{"formula": "CH₃CCH on the Al-terminated (110) surface of Al₃Ta", "xc": "rev-vdW-DF2", "remark": "this method missed its lab check on binding energies", "Gibbs free energy change on adsorption (harmonic) at 200 °C and 10 Pa [eV]": -0.38, "Gibbs free energy change on adsorption (harmonic) at 300 °C and 10 Pa [eV]": -0.12, "Gibbs free energy change on adsorption (harmonic) at 400 °C and 10 Pa [eV]": 0.14}
{"formula": "amorphous gallium-zinc oxide (5:1 Ga:Zn)", "case": "Ga atom (neighbours O at 1.86, 1.87, 1.88 and 1.90 Å; nearest metal Ga at 2.90 Å; 2.06 Å from the defect) at an O vacancy (charge +1; the missing O was bonded to 3 Ga; nearest metals Ga at 1.9 Å, Ga at 2.1 Å, Ga at 2.2 Å, Zn at 2.9 Å and Ga at 3.0 Å)", "xc": "r²SCAN", "remark": "a learned potential made the glass; it may ionize in a larger cell; this form is never the stable one in HSE06", "atomic s spin population ρs in the PAW sphere [electrons]": 0.012, "atomic p spin population (PAW sphere) [electrons]": 0.009, "d spin density integrated over the atom's PAW sphere [electrons]": 0.004}
{"formula": "second transition state in the aqueous cleavage of the Si-O bond of Si(CH3)2(OH)-OSi(OH)3 (a cluster model of a low-k organosilicate) by water (helped by H3PO4)", "case": "3 further explicit waters, etchant at 1 mol/L, associative path; at this point: Si-O breaks and H transfer", "xc": "ωB97M-V/SMD//B3LYP-D4", "Wiberg bond order between the central Si and the leaving O": 0.17, "IAO atomic charge at the Si centre [e]": 1.67, "net atomic charge of the leaving O from IAO population analysis [e]": -0.89}
{"formula": "amorphous indium gallium zinc oxide with an atomic ratio of In:Ga:Zn = 2:1:2", "case": "O atom (neighbours Ga at 1.83 Å (which has 4 O), Ga at 1.95 Å (5 O), In at 2.21 Å (6 O); 3.92 Å from the defect) at an O vacancy (charge 0; the missing O was bonded to 2 In, 1 Ga and 1 Zn; nearest metals Zn at 1.5 Å, In at 1.9 Å, Ga at 2.5 Å, In at 2.6 Å and Zn at 3.1 Å)", "xc": "LAK ΔSCF on r2SCAN geometries", "remark": "not checked against measurements; a learned potential made the glass", "ΔBE(O 1s) relative to the O mean in the defect-free film [eV]": -0.11}
{"formula": "interstitial H in amorphous In-Ga-Zn oxide (In:Ga:Zn = 1:1:2)", "case": "charge +1, as a hydroxyl whose O is bonded to Ga at 1.93 Å, Zn at 2.06 Å, In at 2.31 Å, with the next O 2.07 Å from H", "xc": "r²SCAN", "remark": "a learned potential made the glass; this method's wavenumbers just missed their lab check", "harmonic O-H stretching frequency [cm⁻¹]": 3439, "O-H bond length [angstrom]": 0.982, "Bader charge on H [e]": 0.61}
{"formula": "monolayer MoS2, after adsorbing 2.9 O per nm²", "case": "1.40 nm² cell", "xc": "r2SCAN+rVV10", "remark": "from a provisional projection; this coverage is unstable against its neighbours, or a lower structure was missed", "average ICOHP of the O-S bonds for added O coordinated to 1 S [eV]": -12.58, "ICOBI bond index of the O–S bonds, averaged over added O with S coordination number 1": 1.12}
{"formula": "Cl-atom loss on electron ionization of gaseous TaFCl₂ (products: TaFCl⁺ + Cl + 2 e⁻)", "xc": "PBE0-D3(BJ)//ωB97X-D3(BJ)", "remark": "not checked against measurements; a ground state's spin is unsure", "thermodynamic energy threshold E_thr at 0 K [eV]": 12.71}
{"formula": "beta-Si₃N₄", "case": "Hᵢ center, lowest formation energy configuration for each q", "xc": "DD-r2SCAN", "remark": "not checked against measurements", "relaxation volume for q = +1, EF at the VBM [Å^3]": 2.0, "charge-state +1 relaxation volume, Fermi level pinned to the conduction band edge [Å^3]": 4.2, "change in formation energy per unit tensile biaxial strain in the (001) plane for charge state +1 with the Fermi level at the valence band maximum [meV/%]": -76, "first derivative of the defect formation energy with respect to tensile strain, [100] uniaxial stress, q = +1, Fermi level pinned at the top of the valence band [meV/%]": -22}
{"formula": "amorphous indium gallium zinc oxide with an atomic ratio of In:Ga:Zn = 4:2:3", "case": "Zn atom (bonded to 4 O at 1.89 to 2.03 Å), defect-free, melt-quenched sample 6", "xc": "LAK on r2SCAN geometries", "remark": "such values missed their lab check; a learned potential made the glass", "C_Q (e²qQ/h) of ⁶⁷Zn [MHz]": 25.2}
{"formula": "amorphous Al3O3N", "case": "reaction Al-N + H2O → Al-OH + H-N of one molecule with one Al-N bond, at one 1.89 Å bond picked as typical, with the attacked Al bonded to 2 O and 2 N, and the leaving N to 4 Al at angles of 95°, 105° and 127° to the bond", "xc": "r2SCAN+rVV10", "remark": "this method missed its lab check on reaction energies; a learned potential made the glass; other bonds change too; the search is unsure in glasses with a metal; the molecule falls apart with no barrier; the attacked bond doesn't fully break", "net reaction energy E_rxn (reference: molecule in vacuum and empty glass matrix, negative values favorable) [eV]": 0.45}
{"formula": "O vacancy holding two H in amorphous In-Ga-Zn oxide (In:Ga:Zn = 5:1:6)", "case": "site mean", "xc": "HSE06 + transition-state theory with r2SCAN prefactors", "remark": "a learned potential made the glass; not checked against measurements; a larger cell would probably lower r2SCAN's barrier at some sites", "log10 of the lowest-barrier hop rate per second, two H on metals → one H on metal + hydroxyl, charge 0, 100 °C": -3.2, "log10 of the lowest-barrier hop rate per second, two H on metals → one H on metal + hydroxyl, charge 0, 250 °C": 1.6, "log10 of the lowest-barrier hop rate per second, two H on metals → one H on metal + hydroxyl, charge 0, 400 °C": 4.2}
{"formula": "thermal ALD of Rh on Rh(111) from Rh(cod)Cp, then chd", "case": "doses: 10 Pa for 2 s then 100 Pa for 10 s, with 5 s purges, chd: 1,3-cyclohexadiene, cod: 1,5-cyclooctadiene", "xc": "a mean-field microkinetic model on r2SCAN+rVV10//rev-vdW-DF2 (worse than guessing on published processes)", "remark": "this model missed its lab check; the model has no sink for the precursor's carbon, so any that stays limits growth; the slab's lower magnetic state isn't used; no growth of Rh, with solid C favoured; that may be false, as this functional puts deposition too far uphill", "net Rh loading per cycle at T = 300 °C [atoms/nm²]": 0.00, "net Rh loading per cycle at T = 400 °C [atoms/nm²]": 0.00}
{"formula": "attack of aqueous F⁻, accompanied by NH₄⁺, that breaks the Si–Si bond of the Si cluster model Si(SiH₃)₂(OH)-SiH₃", "case": "3 extra explicit H2O, [preassociated etchant] = 1 M, associative mechanism", "xc": "B3LYP-D4/C-PCM", "remark": "this method missed its lab check", "Gibbs free energy increase at 25 °C between the two points that define the ωB97M-V barrier [kJ/mol]": 81.9}
{"formula": "polar orthorhombic (Pca21) ZrO2 with uncompensated vacancies on 3.12% of the O sites", "case": "(111) film at -2% biaxial strain, Zr32O62 cell, single domain, axis 1 the long one and 3 along the polarization as counted from fluorite", "xc": "LDA", "remark": "not checked against measurements", "elastic stiffness constant C44 [GPa]": 89, "elastic stiffness constant C55 [GPa]": 105, "elastic stiffness constant C66 [GPa]": 141}
{"formula": "surface reaction MoNF₄(ads) → MoF₄(ads) + N(ads) on the Mo/N termination of β-Mo₂N(001)", "xc": "rev-vdW-DF2", "remark": "this method puts whole depositions too far uphill", "reaction energy at infinite separation of the adsorbed species [eV]": -0.37}
{"formula": "reaction Ni(acac)* → Ni(CH3C(O)CHC(CH2)O)* + H* on Ni(111)", "case": "acac: acetylacetonate", "xc": "rev-vdW-DF2", "remark": "this method puts whole depositions too far uphill", "reaction energy at infinite separation of the adsorbed species [eV]": -0.26}